DFT results

formula & symmetry & case & lab value & functional & result \\
\hline
Sn2Si3CGe4 & R3m & at 4 GPa & - & DFT (PBEsol) & unit cell dimension a 3.842 Å; cell parameter along the c axis 48.30 Å; ρ 5.037 g cm⁻³; average nearest-neighbor distance 2.335 Å; minimum first-shell distance around Si 2.256 Å; largest Si–ligand distance in the first coordination shell 2.368 Å \\
α-WO$_{3}$ & P4/nmm & - & a = 5.25, c = 3.915 Å (tetragonal, above 700 °C); WO3 (α): density 7.29 g/cm³ (theoretical (fully dense) density) & DFT (PBEsol) & unit cell dimension a 5.314 Å; cell parameter along the c axis 3.938 Å; ρ 6.925 g cm⁻³ \\
Ir2CoNi5Si8 & Pm & at 1.5 GPa & - & DFT (PBE) & unit cell dimension a 5.251 Å; lattice parameter b 3.326 Å; cell parameter along the c axis 11.66 Å; ρ 7.843 g cm⁻³; average nearest-neighbor distance 2.303 Å; minimum first-shell distance around Co 2.256 Å \\
ordered Ge$_{0.25}$Si$_{0.75}$ & R3m & (0001) biaxial strain, ε = -1.5% & - & DFT (PBE) & unit cell dimension a 3.861 Å; cell parameter along the c axis 19.31 Å; ρ 3.135 g cm⁻³; average nearest-neighbor distance 2.370 Å; minimum first-shell distance around Ge 2.387 Å; largest Ge–ligand distance in the first coordination shell 2.429 Å \\